When ZrSc2NaO2N2 (space group R-3m) is calculated with r2SCAN+rVV10, the width of the clear window above the lowest plasmon is 0.10 eV, the width of the hyperbolic range of photon energy is 1.29 eV, the chroma C* is 24, the lightness L* is 64, the redness a* is -9 and the yellowness b* is 22.
We ran r2SCAN+rVV10 on ZnB4N4 (space group P-3m1) and found that its width of the clear window above the lowest plasmon is 0.91 eV, its width of the hyperbolic range of photon energy is 1.07 eV, its chroma C* is 15, its lightness L* is 45, its redness a* is -5 and its yellowness b* is -15.